Calculated properties

When a Si atom (in SiH2; bonded to 2 H, and to N of the surface) of the adsorbed product of the step N-SiH3* + H → N-SiH2* + H2 (earlier: SiH3(NiPr2) binds at N-H and loses NiPr2 as HNiPr2) on (0001) surface of β-Si₃N₄ with NH₂ and NH coverages of 6.0 and 6.0 nm⁻² (0.67 nm⁻² coverage) is calculated with PBEsol ΔSCF on r2SCAN+rVV10 geometries (remark: not checked against measurements; the product may have lower forms; less sure, as electrons probably drifted into a level that the hole pulls down), the Si 2p3/2 core-electron binding energy shift (ΔCEBE) relative to Si attached to 3 H and N in an isolated SiH₃(NiPr₂) molecule is -1.76 eV.